First-principles data

MgTa2O6 (space group P42/mnm) was studied in HSE06, where its frequency of the most intense Raman mode above 50 cm⁻¹ calculated with HSE06 equals 704 1/cm, its HSE06-calculated scattering efficiency S of the strongest Raman band above 50 cm⁻¹ equals 122.4 10⁻⁹ per cm and steradian, its HSE06 Raman efficiency summed over all non-longitudinal modes above 50 cm⁻¹ equals 420.1 10⁻⁹ per cm and steradian, its HSE06 area fraction of the strongest peak in the Raman spectrum equals 29 % and its frequency of the highest optical mode at Γ calculated with the HSE06 hybrid functional, neglecting LO–TO splitting equals 903 1/cm.

Within r2SCAN, Ca2Rh5B4 (space group No. 69) is found to have a surface energy of the most stable facet and termination of 1.33 J/m².